First-principles data

When A15 molybdenum is calculated with r²SCAN, the colour CIELAB (L*) is 86, the colour CIELAB (a*) is 0.00, the colour CIELAB (b*) is 4 and the colour CIELAB (C*) is 4.

We ran r²SCAN on tetragonal BaNiRuP2 (I-4m2) and found that its mean interband ε2 from 800 to 2500 nm is 19.

When Rb3Tb3ZrS8 (R-3m) is calculated with r2SCAN+rVV10, the hole mass (in the ab plane) is 0.60 m_e and the hole mass (along c) is 10 m_e.

We ran r2SCAN+U on monoclinic RbCrSnO4 (Pm) and found that its net magnetic moment is 0.00 μB/atom.

We ran r2SCAN+rVV10 on trigonal Ba6N3H2Cl (P-3m1) and found that its field gradient Vzz (H) is 0.033 ×10²¹ V/m², its field gradient's asymmetry (H) is 0.00, its quadrupole coupling size (H) is 0.0023 MHz, its highest NQR line (H) is 0.0017 MHz, its field gradient Vzz (Cl) is 1.46 ×10²¹ V/m² and its field gradient's asymmetry (Cl) is 0.00.

We ran r2SCAN+SOC on monoclinic CH8GaN (C2/c) and found that its valence spin splitting is 0.00 meV, its valence spin splitting coefficient α is 0.00 eV Å, its conduction spin splitting is 0.00 meV and its conduction spin splitting coefficient α is 0.00 eV Å.

We ran r²SCAN on tetragonal Sr5Pd2Au (I4/mcm) and found that its plasma frequency is 2.39 eV, its rms Fermi velocity is 3.22 ×10⁵ m/s, its resistivity times mean free path is 29.8 ×10⁻¹⁶ Ω m², its lowest plasma frequency is 2.28 eV, its highest plasma frequency is 2.59 eV and its resistivity times mean free path along best axis is 25.0 ×10⁻¹⁶ Ω m².

When KAg2InCl6 (R3) is calculated with r2SCAN+rVV10, the hole mass (in the ab plane) is 2.8 m_e and the hole mass (along c) is 1.9 m_e.

When HgInZrI6 (P312) is calculated with r2SCAN+rVV10, the calculated band gap is 0.21 eV.

We ran r²SCAN on orthorhombic BaLaAl2Ge (Cmcm) and found that its electrons per atom (filled shells, Ba 5p) is 5.9, its band centre from the Fermi level (filled shells, Ba 5p) is -14.04 eV, its electrons per atom (filled shells, La 5d) is 2.2, its band centre from the Fermi level (filled shells, La 5d) is -1.52 eV, its electrons per atom (filled shells, La 4f) is 0.1 and its band centre from the Fermi level (filled shells, La 4f) is -1.36 eV.

We ran r²SCAN on orthorhombic Hf3Ti2Al (Cmmm) and found that its states at the Fermi level per eV per atom of its element (Hf 5d) is 0.74, its states at the Fermi level per eV per atom of its element (Ti 3d) is 0.82 and its states at the Fermi level per eV per atom of its element (Al 3p) is 0.32.

When tetragonal TlCrF3 (P4/mbm) is calculated with r2SCAN+U, the energy above hull is 32 meV/atom, the density is 6.77 g/cm³ and the formation energy with spin-orbit coupling is -2.382 eV/atom.

When rhombohedral LiBr3 (R-3m) is calculated with r2SCAN+rVV10, the hole mass (in the ab plane) is 1.9 m_e and the hole mass (along c) is 1.8 m_e.

When orthorhombic Y2ThSi4 (Immm) is calculated with r²SCAN, the volume is 21.1 Å³/atom.

When Y3InC3 (Pmma) is calculated with r²SCAN (remark: metallic, and in good metals electrons carry most of the heat), the bulk over shear modulus is 1.63, the longitudinal sound speed is 5.37 km/s, the transverse sound speed is 3.12 km/s, the mean sound speed is 3.47 km/s, the Debye temperature is 389 K and the minimum lattice thermal conductivity is 0.92 W/(m K).

When tetragonal LaPdPtSb2 (P4/nmm) is calculated with r²SCAN, the electrons per atom (filled shells, La 5d) is 2.1, the band centre from the Fermi level (filled shells, La 5d) is -2.59 eV, the electrons per atom (filled shells, La 4f) is 0.2, the band centre from the Fermi level (filled shells, La 4f) is -1.73 eV, the electrons per atom (filled shells, Pd 4d) is 9.4 and the band centre from the Fermi level (filled shells, Pd 4d) is -3.24 eV.

When monoclinic RbMnNpS4 (P21/m) is calculated with r2SCAN+rVV10, the states at Fermi level with spin-orbit coupling is 0.13 per eV per atom.

We ran r²SCAN on orthorhombic Ta5Al2Sn (Fmmm) and found that its volume is 17.6 Å³/atom.

When MgPt7In2P2 (I4/mmm) is calculated with r²SCAN, the mean Bader basin volume (Mg) is 5.0 Å³, the mean Bader basin volume (Pt) is 20.9 Å³, the mean Bader basin volume (In) is 19.6 Å³ and the mean Bader basin volume (P) is 14.8 Å³.

When tetragonal Sr2MnRh3Sn4 (P-4m2) is calculated with r²SCAN, the volume is 22.7 Å³/atom.

We ran r2SCAN+rVV10 on triclinic gold(III) iodide (AuI3) (P-1) and found that its energy above hull is 7 meV/atom, its cohesive energy is 2.09 eV/atom, its density is 6.40 g/cm³ and its formation energy with spin-orbit coupling is -0.036 eV/atom.

We ran r²SCAN on trigonal Rb2Sc4O7 (P-31m) and found that its distance to the next valence band is 0.00 eV.

We ran r²SCAN on tetragonal BaPt4Zn9 (I4/mcm) and found that its states at the Fermi level per eV per atom of its element (Ba 5d) is 0.77, its states at the Fermi level per eV per atom of its element (Pt 5d) is 0.26 and its states at the Fermi level per eV per atom of its element (Zn 3d) is 0.011.

We ran r2SCAN+rVV10 on orthorhombic Rb2Ag2GeSe4 (Fddd) and found that its electron mass (along c) is 0.22 m_e, its electron mass (along b) is 0.26 m_e and its electron mass (along a) is 0.35 m_e.